DFT results

HSE06 predicts that rock-salt TlCl has a theoretical band gap of 3.02 eV. As measured, TlCl (cubic, Pm-3m) has a band gap of 3.2 eV.